First-principles data

[PBE+D3(BJ)] Br1 Cl2 K3 (space group P-6m2, No. 187): V/N = 32.4 A^3/atom
[MACE-MPA-0 (machine-learned potential)] Fe2 Ni1 Ru1 (space group P4/mmm, No. 123), P = 5 GPa: V/N = 12.0 A^3/atom
[PBEsol] As1 Ga1 In2 P2 (space group Imm2, No. 44): V/N = 24.4 A^3/atom
[LDA] Ga3P2As (space group P3m1): V/N = 20.8 A^3/atom